Calculated properties

Q: What does r²SCAN+U, at the excited state's structure give for YAG (Y3Al5O12) in Ia-3d?
A: The depth of the Ce³⁺ 5d level below the conduction band minimum is 0.71 eV.

Q: What does r²SCAN+U, at the excited state's structure give for Y2Si4CN6 in No. 14 (site: Y2)?
A: The depth of the Ce³⁺ 5d level below the conduction band minimum is 0.83 eV.